Calculated properties

crystal, symmetry, method, transverse elastic wave velocity in the polycrystal [km s⁻¹], ΘD (elastic) [K]
InAl3N3As, Pm, GGA-PBEsol, 3.588, 493.9
PbSi5, No. 12, HSE, 3.566, 414.6
Li2ThGeSe3S, Pm, GGA-PBEsol, 2.039, 241.0
Cs2GaScO4, No. 10, HSE, 2.752, 369.0
Ta2CoNi3, No. 166, HSE, 2.842, 407.8
Si3CSn2, No. 44, HSE03, 3.389, 409.2
Ba3SSe2, No. 71, GGA-PBEsol, 2.224, 226.8
Nb3V2Ge, No. 65, PET-MAD-S 1.6 (machine-learned potential), 2.197, 293.7